{"formula": "HfIr3", "sg": "Pm-3m", "xc": "DFT (r2SCAN)", "Drude plasma frequency [eV]": 5.93, "root-mean-square Fermi velocity [×10⁵ m/s]": 5.53, "ρ0λ product [×10⁻¹⁶ Ω m²]": 8.28}
{"formula": "LuPd2Si", "sg": "Pnma", "xc": "DFT (r2SCAN)", "silicon 3p occupation number per atom": 3.0, "EF-referenced center of mass of the occupied Si 3p partial DOS [eV]": -3.80}
{"formula": "Hf6CrRu5", "sg": "Immm", "xc": "DFT (r2SCAN)", "zz component of the Cr electric-field-gradient tensor in its principal axis system [×10²¹ V/m²]": 2.69, "electric field gradient asymmetry η at the chromium nucleus": 0.12, "absolute value of eQV_zz/h at the chromium nucleus [MHz]": 9.75, "highest-frequency Cr NQR line [MHz]": 4.89}
{"formula": "Cs2AsTe3", "sg": "P21/c", "xc": "r2SCAN+rVV10", "hull distance [meV/atom]": 6, "crystal binding energy relative to isolated atoms [eV/atom]": 2.79, "D_calc [g/cm³]": 4.76, "spin-orbit-corrected formation energy per atom [eV/atom]": -0.765}
{"formula": "CaZn2Al3", "sg": "P6/mmm", "xc": "DFT (r2SCAN)", "mean Ca Bader volume [Å3]": 14.7, "mean Zn Bader volume [Å3]": 22.1, "mean Al Bader volume [Å3]": 17.6}
{"formula": "Pt2Zn3", "sg": "Fdd2", "xc": "DFT (r2SCAN)", "mean Pt Bader volume [Å3]": 19.1, "mean Zn Bader volume [Å3]": 11.1}
{"formula": "MgPd2Al2", "sg": "P4/mbm", "xc": "DFT (r2SCAN)", "remark": "metallic, and in good metals electrons carry most of the heat", "Pugh ratio (K/G)": 2.34, "speed of longitudinal sound waves [km s⁻¹]": 5.72, "shear wave velocity [km s⁻¹]": 2.99, "average elastic wave velocity vm [km s⁻¹]": 3.34, "θ_Debye [K]": 397, "minimum lattice thermal conductivity [W/mK]": 1.0}
{"formula": "Sr2Pd3AuAs4", "sg": "P-4m2", "xc": "DFT (r2SCAN)", "palladium 4d occupation number per atom": 9.3, "EF-referenced center of mass of the occupied Pd 4d partial DOS [eV]": -3.36, "gold 5d occupation number per atom": 9.7, "EF-referenced center of mass of the occupied Au 5d partial DOS [eV]": -4.85, "arsenic 4s occupation number per atom": 1.7, "EF-referenced center of mass of the occupied As 4s partial DOS [eV]": -11.20}
{"formula": "CmSCl", "sg": "P21/c", "xc": "r2SCAN+rVV10", "stiffness coefficient c46 [GPa]": -1.7}
{"formula": "Sr3CoRu2O9", "sg": "P-3m1", "xc": "r2SCAN+U", "cobalt 3d occupation number per atom": 7.1, "band center ε_3d − E_VBM of occupied Co states [eV]": -3.16, "ruthenium 4d occupation number per atom": 5.6, "band center ε_4d − E_VBM of occupied Ru states [eV]": -4.53, "oxygen 2p occupation number per atom": 5.1, "band center ε_2p − E_VBM of occupied O states [eV]": -3.20}
{"formula": "AgInSnSe3", "sg": "Cmcm", "xc": "r2SCAN+rVV10", "electron DOS effective mass [m_e]": 0.70, "CB effective density of states at room temperature [cm⁻³]": 1.5e+19, "energy separation between the two lowest conduction bands [eV]": 0.38, "hole effective mass [m_e]": 0.51, "density of states effective mass of holes [m_e]": 1.4, "Nv at room temperature [cm⁻³]": 4.3e+19}
{"formula": "Ba4FeRuO8", "sg": "Cmmm", "xc": "r2SCAN+U", "c-axis hole effective mass [m_e]": 3.0, "hole effective mass along a [m_e]": 8.2, "hole effective mass along the b axis [m_e]": 16}
{"formula": "La4BiSe3", "sg": "I4/mmm", "xc": "r2SCAN+rVV10", "interband contribution to ε2 at 3 eV": 4.8, "interband contribution to ε2 at 5 eV": 7.5}
{"formula": "LaGd2Mg3Ir3", "sg": "Amm2", "xc": "DFT (r2SCAN)", "theoretical band gap in the presence of spin-orbit coupling [eV]": 0.00}
{"formula": "Li3IBr2", "sg": "Imm2", "xc": "r2SCAN+rVV10", "zz component of the I electric-field-gradient tensor in its principal axis system [×10²¹ V/m²]": -3.81, "electric field gradient asymmetry η at the iodine nucleus": 0.77, "absolute value of eQV_zz/h at the iodine nucleus [MHz]": 63.4, "highest-frequency I NQR line [MHz]": 17.4, "zz component of the Br electric-field-gradient tensor in its principal axis system [×10²¹ V/m²]": 1.39, "electric field gradient asymmetry η at the bromine nucleus": 0.94}
{"formula": "Ni8Sn", "sg": "I4/mmm", "case": "119Sn Mössbauer spectrum", "xc": "DFT (r2SCAN)", "isomer shift (IS) at the Sn site relative to CaSnO3 or SnO2 [mm/s]": 1.31, "quadrupole splitting ΔEQ of Sn [mm/s]": -0.06, "zz component of the Sn electric-field-gradient tensor in its principal axis system [×10²¹ V/m²]": 0.70, "electric field gradient asymmetry η at the tin nucleus": 0.00}